## Na2PdO3 (space group C2/m, #12)
PBEsol results
static permittivity: 11.2

## C22H32O4 (space group P-1)
PBEsol+D3(BJ) results
remark: doubtful: it includes the strain energy of another functional's geometry
energy of formation: -0.18 eV/atom

## Fe3CuPtNi7 (space group Pmmm)
r2SCAN results
remark: doubtful: it includes the strain energy of another functional's geometry
energy of formation: -0.12 eV/atom

## TiSnS4 (space group P2/m, #10)
rVV10 results
energy of formation: -0.90 eV/atom

## Ge6Se5Te (space group C2/m), +1% uniaxial strain along [010], other dimensions held
r2SCAN results
remark: doubtful: the gap is so narrow that the bands may be crossed or inverted
calculated band gap: 0.12 eV

## CoPtCuAl5 (space group P4mm, #99)
PET-OMat-S (machine-learned potential) results
bulk modulus: 119 GPa

## C12H12N2Se2 (space group P-1, #2)
r2SCAN+D3(BJ) results
energy of formation: -0.03 eV/atom

## Al2SeS, sheet, on the lattice of Ga2SeS
r2SCAN results
mean distance to the nearest neighbour: 2.385 Å
height between the outermost atoms: 4.748 Å
mean distance from the Al site to its 4 nearest neighbours: 2.435 Å

## Ca2Pt2Zn (space group Immm)
LDA results
density of states within about 0.2 eV of the Fermi level: 0.410 states/eV per atom

## HfSi3C4 (space group Amm2, #38), ordering with Imm2 symmetry, 42% of pairs unlike
LDA results
energy relative to the Amm2 order: 0.000 meV/atom

## Ni3Cu2Ga (space group Cmmm, #65), uniaxial strain ∥ [001]: +3%
r2SCAN results
density of states within about 0.2 eV of the Fermi level: 0.562 states/eV per atom
energy relative to the unstrained cell: 2.015 meV/atom
uniaxial stress, positive in tension: 1.955 GPa

## Hg3GeO4 (space group P1, #1)
PBEsol results
calculated band gap: 1.88 eV

## Mg2ZnS2Se (space group Cmc21)
MS0 results
calculated smallest direct gap: 3.564 eV

## CeRhIn (space group P-62m, #189), biaxially strained by +1.5% in the (0001) plane
SOGGA11 results
volume: 22.1 Å³/atom

## Cd2Hg3S5 (space group R3m), -1.2% uniaxial strain along [1-100]
HSE06 results
lattice constant a: 4.153 Å
lattice constant c: 51.32 Å
density: 6.358 g/cm³
mean distance to the nearest neighbour: 2.555 Å
shortest distance from Hg to its first shell of neighbours: 2.561 Å
longest distance from Hg to its first shell of neighbours: 2.566 Å

## UCdO4 (space group R-3m)
mBEEF results
hole mass (harmonic mean over directions): 1.432 m_e